First-principles data

Q: What does PBEsol give for IrCaB in No. 187 (remark: without LO-TO splitting)?
A: The highest zone-center phonon is 647 cm⁻¹.

Task: estimate the r2SCAN result for InGa3Al2P6 in P3m1 (remark: without LO-TO splitting).
Answer: highest zone-center phonon 462 cm⁻¹

Task: estimate the PET-MAD-S 1.6 (machine-learned potential) result for ordered TiIn$_{0.2}$Al$_{0.8}$ in No. 123 (remark: without LO-TO splitting).
Answer: highest zone-center phonon 328 cm⁻¹

Q: What does PET-OMat-S+D3(BJ) (machine-learned potential) give for ordered In$_{0.75}$Al$_{0.25}$As in No. 160 (+0.8% uniaxial strain along [11-20]) (remark: without LO-TO splitting)?
A: The highest zone-center phonon is 351 cm⁻¹.

Q: What does PBEsol give for PtRh$_2$ScB in No. 123 (remark: without LO-TO splitting)?
A: The highest zone-center phonon is 636 cm⁻¹.

Q: What does r2SCAN give for AlMn in No. 221 (+2% biaxial strain in the (111) plane, other dimensions held) (remark: without LO-TO splitting)?
A: The highest zone-center phonon is 306 cm⁻¹.

Q: What does MACE-MPA-0 (machine-learned potential) give for ordered PbSnSe$_{0.5}$Te$_{1.5}$ in No. 160 (-0.5% biaxial strain in the (0001) plane) (remark: without LO-TO splitting)?
A: The highest zone-center phonon is 150 cm⁻¹.

Task: estimate the PBEsol result for ordered CsK$_{1.5}$Na$_{0.5}$H$_2$F in No. 5 (+1.5% biaxial strain in the (001) plane) (remark: without LO-TO splitting).
Answer: highest zone-center phonon 864 cm⁻¹

Q: What does MACE-MPA-0 (machine-learned potential) give for rhombohedral FeBiO$_3$ in No. 161 (-0.5% uniaxial strain along [0001]) (remark: without LO-TO splitting)?
A: The highest zone-center phonon is 553 cm⁻¹.
Experimentally, unstrained FeBiO3 (rhombohedral R3c) has a highest zone-centre phonon of 525 cm⁻¹ (bulk sample, E mode, Raman spectroscopy).

Q: What does PBEsol give for Bi$_2$SrO$_4$ in No. 12 (on the lattice of CaBi2O4) (remark: without LO-TO splitting)?
A: The highest zone-center phonon is 490 cm⁻¹.

Task: estimate the HSE06 result for AlHfC$_2$ in No. 123 (+1.2% uniaxial strain along [001]) (remark: without LO-TO splitting).
Answer: highest zone-center phonon 633 cm⁻¹

Q: What does PET-OMAD-S (machine-learned potential) give for Si-III (remark: without LO-TO splitting)?
A: The highest zone-center phonon is 465 cm⁻¹.
When Si (Fd-3m) is measured, the highest zone-centre phonon is 520 cm⁻¹ (Raman scattering).

Task: estimate the PET-OMat-S (machine-learned potential) result for Zn$_3$PbSe$_3$Te in No. 156 (on the lattice of CdZn3Se3Te) (remark: without LO-TO splitting).
Answer: highest zone-center phonon 219 cm⁻¹

Q: What does r2SCAN+rVV10 give for α-GeS (+3% shear strain between [010] and [100]) (remark: without LO-TO splitting)?
A: The highest zone-center phonon is 338 cm⁻¹.

Q: What does PBEsol give for AlIr$_2$HfSr in No. 119 (remark: without LO-TO splitting)?
A: The highest zone-center phonon is 295 cm⁻¹.

Q: What does PET-OMat-S (machine-learned potential) give for Zn$_2$Hg$_5$Te$_7$ in No. 119 (remark: without LO-TO splitting)?
A: The highest zone-center phonon is 166 cm⁻¹.